Computed values

We ran DFT-r2SCAN on Sc₄TeS₂ [Cmcm] and found that its calculated band gap is 0.00 eV.
We ran DFT-HSE06 on PbTi₂O₆ [C2/m] and found that its calculated band gap is 2.23 eV.
We ran DFT-HSE06 on CoPt₃O₆ [Cmmm] and found that its calculated band gap is 1.33 eV.
We ran G0W0 with spin-orbit coupling on CuPt-ordered InGaP₂ and found that its calculated band gap is 1.61 eV. Experiment gives it a band gap of 1.85 eV (CuPt-ordered, 298 K, ordered alloy, smallest gap observed).